First-principles data

We ran LAK ΔSCF on r2SCAN geometries on a Zn atom (neighbours O at 1.94, 2.04 and 2.06 Å; H at 1.62 Å; nearest metal In at 3.02 Å; 1.62 Å from the defect) at an O vacancy holding one H (charge -1; as H on metal; the missing O was bonded to 1 In, 1 Ga and 2 Zn; nearest metals Ga at 2.0 Å, Zn at 2.1 Å, Zn at 2.1 Å, In at 2.5 Å and Ga at 3.3 Å) in amorphous In-Ga-Zn oxide (In:Ga:Zn = 3:1:2) (remark: not checked against measurements; a learned potential made the glass; it may ionize in a larger cell; metals trap two of the electrons, and in HSE06 such forms are almost never as stable as charge +1; without the cell's charged background, about 0.2 eV higher per unit of positive charge) and found that its E<sub>B</sub>(Zn 2p) − ⟨E<sub>B</sub>(Zn 2p, defect-free film)⟩ is 0.09 eV.
When O<sub>i</sub> in Nb<sub>2</sub>N in P-31m (most stable site, O next to 6 Nb and 2 N) is calculated with r²SCAN, the Bader charge on O is -1.37 e and the Bader atomic volume of oxygen is 8.6 Å³.